First-principles data

With r2SCAN, we obtain for Ir2HfAl (No. 123) a size of the Hf NMR quadrupolar coupling C_Q of 703 MHz and a Hf NQR frequency ν_NQR (highest line) of 151 MHz.

With r2SCAN, we obtain for ThIr (No. 63) a size of the Ir NMR quadrupolar coupling C_Q of 507 MHz and an Ir NQR frequency ν_NQR (highest line) of 270 MHz.

With r2SCAN, we obtain for CaHfIr2Al (No. 119) a size of the Hf NMR quadrupolar coupling C_Q of 906 MHz, a Hf NQR frequency ν_NQR (highest line) of 194 MHz, an electric field gradient V_zz at Ir of -21.3 ×10²¹ V/m², an Ir quadrupolar asymmetry parameter η_Q of 0.58, a size of the Ir NMR quadrupolar coupling C_Q of 421 MHz and an Ir NQR frequency ν_NQR (highest line) of 222 MHz.

Calculations on BaIrSbO6 (P312) with r2SCAN yield a size of the Ir NMR quadrupolar coupling C_Q of 693 MHz and an Ir NQR frequency ν_NQR (highest line) of 347 MHz.